DFT results

Ni2P2Zr (space group P-3m1) by LDA (remark: doubtful: it includes the strain energy of another functional's geometry) => ΔE_f -1.02 eV per atom
VAu2 (space group I4/mmm) by LDA (remark: not the ground state) => ΔE_f 0.02 eV per atom
HfZrTiS6 (space group P3m1) by HSE06+D3(BJ) => ΔE_f -1.75 eV per atom
CuK4RbSb2 (space group R-3m) by r²SCAN => ΔE_f -0.49 eV per atom
MoNiAl (space group P-6m2) by GGA-PBEsol => ΔE_f -0.11 eV per atom
B6Mo2Ti3W (space group C2) by MACE-MPA-0 (machine-learned potential) => ΔE_f -0.82 eV per atom
CuNbNi (space group I4mm) by GGA-PBEsol => ΔE_f -0.07 eV per atom
Cd2Mg2S3Se (space group C2) by r²SCAN => ΔE_f -1.21 eV per atom
iron disilicide (space group I4/mcm) by GGA-PBEsol (remark: not the ground state) => ΔE_f -0.41 eV per atom; vs experiment: FeSi2 (β-lebeauite, Cmce): formation enthalpy -19.4 kcal/mol (298 K)
Al2AsGa2N3 (space group Pmm2) by HSE06 (remark: doubtful: it includes the strain energy of another functional's geometry) => ΔE_f -0.67 eV per atom
TaV3 (space group Fm-3m) by HSE06 => ΔE_f 0.07 eV per atom
ScPd5Sb (space group P4/mmm) by r2SCAN+D3(BJ) => ΔE_f -0.73 eV per atom
S2Se4W2Zr (space group C2) by r2SCAN+rVV10 => ΔE_f -0.82 eV per atom
AlAs3BIn (space group Cm) by RPA@r2SCAN => ΔE_f -0.22 eV per atom
CoMo2P (space group Amm2) by r²SCAN => ΔE_f -0.24 eV per atom
InTa3 (space group Cmmm) by r²SCAN => ΔE_f 0.05 eV per atom
At4La4OSe3 (space group Cm) by r2SCAN+D3(BJ) => ΔE_f -2.22 eV per atom
HfNbBN (space group R3m) by GGA-PBEsol => ΔE_f -1.08 eV per atom
CoGe4Pd (space group R-3m) by r²SCAN => ΔE_f -0.08 eV per atom
Co2MgPd3 (space group P-3m1) by rSCAN (remark: doubtful: it includes the strain energy of another functional's geometry) => ΔE_f -0.15 eV per atom
Cd2Se5Zn3 (space group R3m) by r²SCAN => ΔE_f -0.79 eV per atom
CdF6Li2 (space group Fm-3m) by rSCAN (remark: doubtful: it includes the strain energy of another functional's geometry) => ΔE_f -1.76 eV per atom
AsCdCs2MgP (space group I212121) by r²SCAN => ΔE_f -0.67 eV per atom
wurtzite cadmium oxide (space group P63mc), input geometry: Cmc2_1, No. 36 by r²SCAN => ΔE_f -1.18 eV per atom; vs experiment: CdO (fcc, Fm-3m): formation enthalpy -258.2 kJ/mol (298 K)